DFT results

Task: estimate the r2SCAN+rVV10 result for CuSi$_2$P$_3$ (P3$_1$).
Answer: total magnetic moment per atom 0.0 μB/atom

Q: What does r2SCAN meta-GGA give for LiBiSe2 (Fd-3m)?
A: The low-frequency dielectric constant is 113.

Task: estimate the G0W0@r2SCAN (with r2SCAN's spin-orbit coupling added) result for Mg2BeTeSe2 (P3m1).
Answer: computed min. direct gap (G0W0, incl. SOC) 3.66 eV and computed minimum direct gap minus fundamental gap from G0W0 with spin-orbit coupling 0.00 eV

Task: estimate the r2SCAN+rVV10 result for a (11$\bar{1}$) slab of ZnAl$_6$Si$_2$ (C2/m).
Answer: E$_{surf}$ 1.0 J/m²

Task: estimate the r2SCAN, for the best-conducting or the mean polarisation result for RuIr$_3$O$_8$ (Immm) (remark: above a zero of ε1 at 1.93 eV that is too damped to count).
Answer: lowest plasmon resonance energy (max-conductivity or avg. polarization) 8.66 eV

Q: What does HSE06 hybrid DFT give for Sc$_6$WO$_{12}$ (R$\bar{3}$)?
A: The ε$_∞$ is 4.40, the minimum optical phonon frequency at q = 0 is 135 cm⁻¹ and the maximum zone-center phonon frequency with LO-TO splitting is 859 cm⁻¹.

Q: What does r2SCAN+rVV10 give for W$_5$Mo (Cmmm)?
A: The formation energy is 0.0 eV atom⁻¹.

Task: estimate the r2SCAN meta-GGA result for TaO(AsO$_4$) (Cmc2$_1$).
Answer: bulk modulus B 62 GPa

Q: What does HSE06 hybrid DFT give for Hf$_2$ON$_2$ (P1)?
A: The V/N is 13 Å³ per atom.

Q: What does r2SCAN meta-GGA give for a (10$\bar{1}$1) slab of KYTe$_2$ (R$\bar{3}$m)?
A: The E$_{surf}$ is 0.4 J/m².

Task: estimate the DFT (PBEsol) result for a (010) slab of YZrRh (Pnma).
Answer: E$_{surf}$ 1.6 J/m²

Q: What does r2SCAN+rVV10 give for BaPdCu (P$\bar{6}$m2)?
A: The total magnetic moment per atom is 0.0 μB/atom.